Simulation summary

| Compound | Case | Theory | Remark | Initial-state Ga 1s core-level shift (CLS) from the mean Ga binding energy in the defect-free film [eV] | Initial-state chemical shift of the Ga 1s XPS binding energy from the same atom's defect-free value [eV] |
|---|---|---|---|---|---|
| amorphous InGaZnO4 | Ga atom (with a share of the trapped electrons; neighbours O at 1.92, 1.94 and 1.94 Å; nearest metal Zn at 2.48 Å; 3.1 Å from the defect) at interstitial H (charge -1; as a hydroxyl; nearest metals Ga at 2.4 Å, Ga at 2.5 Å, Zn at 2.8 Å, Ga at 2.9 Å and Ga at 3.1 Å) | r²SCAN | not checked against measurements; a learned potential made the glass; metals trap two of the electrons, and in HSE06 such forms are almost never as stable as charge +1; without the cell's charged background, about 0.2 eV higher per unit of positive charge; with the core hole its sign may differ | -0.12 | -0.06 |